Formula & Symmetry & System & Theory & Remark & Result \\
\hline
trigonal GeSi$_2$ & P3m1 & - & GFN1-xTB (tight binding) & - & volume 22.7 Å³ per atom \\
monoclinic Hg$_3$MgS$_3$Se & Pm & biaxial ε$_∥$ = -1%, (001) plane & DFT-PBE & - & lattice constant a 6.862 Å; lattice constant b 4.205 Å; lattice constant c 7.387 Å; density 6.242 g/cm³; mean distance to the nearest neighbour 2.549 Å; shortest distance from Hg to its first shell of neighbours 2.574 Å \\
PbSnSTe & R3m & - & DFT-PBE & - & calculated band gap 0.26 eV \\
tetragonal CuAl$_2$ & P4/mmm & - & EAM (force field) & - & energy relative to the I4/mcm structure 200.4 meV/atom \\
trigonal ZnCd$_2$Te$_3$ & P3m1 & - & DFT-PBEsol & - & volume 32.1 Å³ per atom \\
orthorhombic Ru$_3$MoZr$_2$Si$_3$ & Amm2 & - & DFT-PBEsol & - & density of states within about 0.2 eV of the Fermi level 0.576 states/eV per atom \\
cubic MoNb & Pm$\bar{3}$m & - & DFT-PBE & - & density of states within about 0.2 eV of the Fermi level 0.581 states/eV per atom \\
monoclinic Ti$_2$SrBaO$_6$ & Cm & -1.5% uniaxial strain parallel to [010] & rigid-ion Morse (force field) & doubtful & volume 12.4 Å³ per atom \\
tetragonal Al$_2$InSc$_2$N$_5$ & I4/mmm & - & MACE-MPA-0+D3(BJ) (machine-learned potential) & - & formation energy -1.28 eV per atom \\
cubic CdHF & F$\bar{4}$3m & - & PBE+rVV10L & - & volume 12.8 Å³ per atom \\
Cd2Hg2SSeTe2 & Pmm2 & - & PW91 & - & volume 32.8 Å³ per atom \\
tetragonal ordered Cd$_{1.5}$Mg$_{1.5}$P$_2$ & P$\bar{4}$2m & - & DFT-PBE & - & mean electron effective mass 0.06 electron masses \\
orthorhombic TaNb$_2$ZrSi$_8$ & C222 & - & PET-OMat-S (machine-learned potential) & - & bulk modulus 160 GPa \\
orthorhombic Cr$_2$CaSrO$_5$ & Pmmm & - & DFT-PBEsol & not the ground state & calculated band gap 0.00 eV \\
orthorhombic ZrK$_2$O$_3$ & Pnma & - & DFT-HSE06 & - & calculated smallest direct gap 5.254 eV \\
β-NaS & - & uniaxial ε_[0001] = +1%, ε$_⊥$ = 0 & revPBE & - & calculated band gap 1.29 eV \\